DFT results

When ErScCl6 in R-3 is calculated with r2SCAN+rVV10 (remark: 4f moments left out), the total magnetic moment per atom is 0.00 μ_B/atom.
We ran r²SCAN on HeZr6Al2 in Fm-3m (no spin) and found that its mean atomic volume is 19.2 A^3/atom.
We ran PBEsol on SiC (wurtzite, doping 1E+16 cm⁻³, layer thickness 10 µm) and found that its mixing energy relative to the binary end members is 0.6 meV atom⁻¹.
We ran r²SCAN on AcCo<sub>2</sub>As<sub>2</sub> in I4/mmm, tetragonal and found that its calculated density is 8.86 g/cc, its cohesive energy E<sub>c</sub> is 4.45 eV atom⁻¹ and its DOS(E<sub>F</sub>) is 0.682 per eV per atom.
When calcite-type gallium borate is calculated with r2SCAN+rVV10, the formation energy per atom is -2.40 eV atom⁻¹.
We ran r²SCAN on hafnium nitride iodide in P4/nmm, tetragonal and found that its ε<sub>∞</sub> (r2SCAN) is 6.35.
When Si(SO4)2 in R-3c is calculated with r2SCAN+D4, the computed E<sub>g</sub> is 6.66 eV.
When GaAs: GaAs with 2 N and 1 O added, and 1 As removed, in charge state +1, structure 8518cd is calculated with PBEsol, the energy relative to the starting structure is 0.42 eV.
We ran HSE06 on Ba<sub>2</sub>AsI in R-3m, rhombohedral and found that its computed minimum direct energy gap is 1.81 eV.
We ran PBE on Ac<sub>2</sub>AgAu (110) in Fm-3m, cubic and found that its surface formation energy is 0.66 J/m^2.
When V<sub>2</sub>Mo<sub>2</sub>O<sub>11</sub> in Imm2, orthorhombic is calculated with r2SCAN+rVV10, the computed E<sub>g</sub> is 1.66 eV.
When hafnium disilicide (111) in Fddd, orthorhombic is calculated with r²SCAN, the surface formation energy is 1.37 J/m^2.